First-principles data

* amorphous InGaZnO4, O atom (bonded to 1 Ga and 3 Zn; 2.81 Å from the defect) at an O vacancy (charge +2; the missing O was bonded to 2 Ga and 1 Zn; nearest metals Ga at 2.1 Å, Zn at 2.2 Å, Ga at 2.6 Å, Zn at 3.0 Å and In at 3.2 Å): HSE06 on r2SCAN geometries (remark: such values missed their lab check; a learned potential made the glass) oxygen-17 quadrupolar coupling C_Q -3.42 MHz